First-principles data

At the r2SCAN ΔSCF on r2SCAN+rVV10 geometries level, a surface Hf atom (bonded to 5 O, and to F of the adsorbate; 1.2 Å below the adsorbate-free surface's top heavy atom) beside reacted XeF2 (split into Xe (with no bond to the surface) and 2 × F (on Hf)) on hydroxylated m-HfO2(001) at a bridging OH coverage of 7.6 nm⁻² (0.95 nm⁻² coverage) (remark: its lab check passed, but had no case like this; its calibration, in a metal, may not carry over; other products may be lower; less sure for a transition metal in a compound) shows a BE(Hf 4f7/2) relative to E_vac of the surface prior to adsorption (single-line experimental calibration) of 21.86 eV.